Calculated properties

According to PBE0-D3(BJ)//ωB97X-D3(BJ), the appearance of Br⁺ from gaseous PtBr2(CO) under electron impact (co-products: PtBr(CO) + 2 e⁻) (remark: not checked against measurements; includes a large, rough spin-orbit shift) has a thermochemical reaction threshold ΔE(0 K) of 13.96 eV. At the HSE06 hybrid DFT level, a C–Ga defect pair (C_Si–Ga_Si) in alpha-quartz silica (charge 0, spin 1/2, about C1 symmetry, nucleus: Si with 4 O at 1.60 to 1.66 Å, 1.66 Å from the atom with the most spin) shows a Voronoi atomic spin population ρ of -0.002 electrons, an integrated s spin density inside the atomic PAW sphere of -0.005 electrons, a spin-up minus spin-down p occupation in the atom's PAW sphere of -0.009 electrons and a d-projected spin magnetization within the atom's PAW sphere of 0.004 electrons. At the HSE06 hybrid DFT level, a near-interface oxygen vacancy at Al2O3/4H-SiC(0001) (5.3 Å deep in a-Al2O3 on C-face 4H-SiC (000-1), interface 2, 3 Al neighbours) (remark: one site in one model) shows a net spin moment, q = +2 of 0.00 Bohr magnetons and a d_min(Al–Al) across the vacancy, q = +2 of 3.38 Å. At the PBE0-D3(BJ)//ωB97X-D3(BJ) level, the gas-phase dissociation SnMe3(NSi2H6) → SnMe3 + NSi2H6 (remark: not checked against measurements) shows a ΔE_diss(0 K) of 3.64 eV.